Computed values

DFT (r2SCAN) gives YAlTeO6 (P-31c, no. 163) a Debye velocity v_D of 4.45 km s⁻¹, a maximum speed of sound in any direction of 8.09 km s⁻¹, a minimum sound velocity over all directions of 3.45 km s⁻¹, an acoustic impedance Z (polycrystal) of 38.5 MRayl and an amorphous limit of the lattice thermal conductivity at 300 K from the Cahill model of 1.30 W m-1 K-1.
DFT (r2SCAN) gives Cs4IrO4 (C2/m) a rigidity modulus of 12 GPa and an elastic modulus (E) of 32 GPa.
r2SCAN+rVV10, from the Fermi surface gives Ni3In2S2 shandite a mean intraband plasma frequency of 3.29 eV.
r2SCAN+U gives Ni2Mn3O8 (R-3m, no. 166) a mass density of 5.18 g/cm³ and an energy relative to the most stable decomposition products of 65 meV/atom.
DFT (r2SCAN) predicts that Ca2AlO3Br (P4/nmm, no. 129) has a mass density of 3.74 g/cm³, an energy relative to the most stable decomposition products of 10 meV/atom and a cohesive energy of the solid of 5.60 eV per atom.
DFT (r2SCAN) gives Hf2Ge3Si (Pmma) a magnetic moment per atom of 0.00 μB per atom.
DFT (r2SCAN) gives the (001) facet of SrPd8Cu4 (I4/mmm, no. 139) a work function Φ of 4.40 eV.
G0W0@r2SCAN predicts that GaBr (Cmcm, no. 63) has a fast impact-ionisation onset E_onset (electrons, G0W0) of 5.51 eV, a calculated G0W0 quasiparticle gap used in the ionisation rate calculation of 2.21 eV, a hole energy at the onset of rapid impact ionization from G₀W₀ of 5.4 eV and a G0W0 electron lifetime at 15 eV above the CBM of 0.47 fs.